{"compound": "AlNa2BC2", "space_group": "P-6m2", "system": "P = 4 GPa", "method": "LDA", "remark": "doubtful", "lowest optical phonon at the zone centre (negative if imaginary) [cm⁻¹]": 133.4}
{"compound": "silica", "space_group": "Imma", "system": "+1.6% biaxial strain parallel to (100)", "method": "non-SCC DFTB (tight binding)", "lowest optical phonon at the zone centre (negative if imaginary) [cm⁻¹]": -47.95}
{"compound": "In6Se7", "space_group": "P2_1/m", "method": "SevenNet-0 (machine-learned potential)", "lowest optical phonon at the zone centre (negative if imaginary) [cm⁻¹]": -28.09}
{"compound": "copper indium sulfide", "space_group": "P6_3/mmc", "method": "PBE", "lowest optical phonon at the zone centre (negative if imaginary) [cm⁻¹]": 16.09}
{"compound": "Mo3Nb3C2N4", "space_group": "P-3m1", "method": "PET-MAD-S 1.6 (machine-learned potential)", "lowest optical phonon at the zone centre (negative if imaginary) [cm⁻¹]": 89.50}
{"compound": "ZrTi3O8", "space_group": "P2/m", "system": "-1% biaxial strain in the (010) plane", "method": "PBEsol", "lowest optical phonon at the zone centre (negative if imaginary) [cm⁻¹]": -111.6, "mean electronic relative permittivity": 7.191, "long-wavelength refractive index (mean over directions)": 2.682}
{"compound": "hexagonal close-packed lanthanum", "method": "PBEsol", "lowest optical phonon at the zone centre (negative if imaginary) [cm⁻¹]": 30.38}
{"compound": "GeSi3", "space_group": "R3m", "method": "MACE-MPA-0 (machine-learned potential)", "lowest optical phonon at the zone centre (negative if imaginary) [cm⁻¹]": 104.2}